DFT results

Crystal, Space group, Functional, G [GPa], Young's modulus of elasticity [GPa]
Ni₄TmB, P6/mmm, GGA-PBE, 79.3, 205
omeiite (OsAs₂), -, GGA-PBE, 119, 288
Tl₃SbSe₃, R3m, r2SCAN+rVV10, 9.2, 24.4
CdCN₂, R3̄m, r²SCAN, 24, 66
PdGeS, Cc, r2SCAN+rVV10, 45, 115
LiMnO2, Pmmn, r²SCAN, 75, 186
ScSr₂O₃Cl, P4/nmm, r2SCAN+rVV10, 50, 126
MoGaSb, P4/nmm, r²SCAN, 109, 264
IrReU₂, Pmm2, r²SCAN, 47.4, 129
ZnPt₂Mo, P4/mmm, r²SCAN, 107.7, 280
Tl₄Se₂O₇, Cm, r2SCAN+rVV10, 9, 25
SnEu, Cmcm, r²SCAN, 25, 62
InMgLa₆, Fm3̄m, r²SCAN, 21, 53
AlPt₄, I4/m, GGA-PBE, 42.6, 120
CuMnGe, F4̄3m, r²SCAN, 42.5, 112
LuBeSi, P63/mmc, GGA-PBE, 87.1, 202